| formula | symmetry | case | functional | remark | result |
|---|---|---|---|---|---|
| SrSn2Ge2 | P-3m1 | - | r2SCAN meta-GGA | - | DOS within ~0.2 eV of EF 0.226 states/eV per atom; isotropically averaged Drude plasma energy 3.770 eV; intraband plasma energy for polarisation parallel to the basal plane 4.503 eV; c-axis Drude plasma frequency 1.446 eV; orientationally averaged ρλ figure of merit 30.14 10⁻¹⁶ Ω m²; ρλ perpendicular to the c-axis 21.82 10⁻¹⁶ Ω m² |
| LuAlSi2 | P-3m1, No. 164 | - | MS2 | doubtful | DOS within ~0.2 eV of EF 0.261 states/eV per atom |
| V4AuSnC2 | P-6m2 | - | DFT (PBEsol) | - | DOS within ~0.2 eV of EF 0.634 states/eV per atom; VRH shear modulus G 91.00 GPa; isotropic Young's modulus in the Voigt–Reuss–Hill (VRH) scheme 235.6 GPa; elastic stiffness constant C11 311.4 GPa; elastic stiffness constant C12 126.4 GPa; elastic stiffness constant C13 131.5 GPa |
| IrPtCu2Al4 | P3m1, No. 156 | - | HISS+SOC | - | DOS within ~0.2 eV of EF 0.223 states/eV per atom |
| ordered TiSi0.5Sn0.5 | I-4m2, No. 119 | - | r2SCAN meta-GGA | - | DOS within ~0.2 eV of EF 0.768 states/eV per atom; Fermi-surface average of vF 3.178 10⁵ m/s; isotropically averaged Drude plasma energy 4.024 eV; intraband plasma energy for polarisation parallel to the basal plane 3.817 eV; c-axis Drude plasma frequency 4.411 eV; orientationally averaged ρλ figure of merit 12.86 10⁻¹⁶ Ω m² |
| SrAu2MgGe | Imm2 | - | rVV10 | - | DOS within ~0.2 eV of EF 0.489 states/eV per atom |
| Sc6Sn2O | Fm-3m, No. 225 | - | DFT-LDA | - | DOS within ~0.2 eV of EF 1.214 states/eV per atom |
| Zn2Sn2AsBiSb2 | C2, No. 5 | - | AM05 | - | DOS within ~0.2 eV of EF 0.037 states/eV per atom |
| MoVP | P-62m, No. 189 | - | HISS | - | DOS within ~0.2 eV of EF 0.430 states/eV per atom |
| Ti2Se | P63/mmc | on the lattice of Zr2Se | vdW-DF3-opt1 | - | DOS within ~0.2 eV of EF 0.940 states/eV per atom |
| ZrIrIn5 | P4/mmm | - | mBEEF | - | DOS within ~0.2 eV of EF 0.412 states/eV per atom |
| Os6AlSi | P4/mmm, No. 123 | - | optB88-vdW | - | DOS within ~0.2 eV of EF 1.526 states/eV per atom |